First-principles data

glassy Si₀.₈₂Ta₀.₁₈O₁.₄₇N₀.₄₁ was studied in r2SCAN (remark: a learned potential made the glass), where its formation energy equals -2.417 eV/atom.

Within r2SCAN+D3, glassy Se₆₄.₈S₁₆.₂Ga₁₂As₇ (remark: a learned potential made the glass) is found to have a formation energy of -0.121 eV/atom.

glassy MgO-SiO₂ (molar ratio 51:49) was studied in r2SCAN (remark: a learned potential made the glass), where its formation energy equals -2.925 eV/atom.

Within r2SCAN, glassy Al₂O₃-SiO₂ (molar ratio 52.7:47.3) (remark: a learned potential made the glass) is found to have a formation energy of -3.038 eV/atom.

Within r2SCAN, glassy SiO₂-Sc₂O₃-Y₂O₃ (molar ratio 78.8:17:4.2) (remark: a learned potential made the glass) is found to have a formation energy of -3.167 eV/atom.

Within r2SCAN, amorphous Si79Mg16Ta5 oxide (remark: a learned potential made the glass) is found to have a formation energy of -2.906 eV/atom.

glassy Si₀.₈₃Y₀.₁₂La₀.₀₅O₁.₂₁N₀.₄₇ was studied in r2SCAN (remark: a learned potential made the glass), where its formation energy equals -2.443 eV/atom.

glassy Si₀.₈₈La₀.₀₆Ta₀.₀₆O₁.₄₁N₀.₄ was studied in r2SCAN (remark: a learned potential made the glass), where its formation energy equals -2.462 eV/atom.

glassy Al₂O₃-SrO-SiO₂ (molar ratio 25.8:37.7:36.5) was studied in r2SCAN (remark: a learned potential made the glass), where its formation energy equals -3.170 eV/atom.

Within r2SCAN, glassy Si₀.₅₆Al₀.₄₄O₁.₅N₀.₁₉ (remark: a learned potential made the glass) is found to have a formation energy of -2.753 eV/atom.

glassy SrO-SiO₂-Al₂O₃ (molar ratio 48.9:42.4:8.7) was studied in r2SCAN (remark: a learned potential made the glass), where its formation energy equals -3.171 eV/atom.

Within r2SCAN, amorphous Si76Al24 oxide (remark: a learned potential made the glass) is found to have a formation energy of -2.924 eV/atom.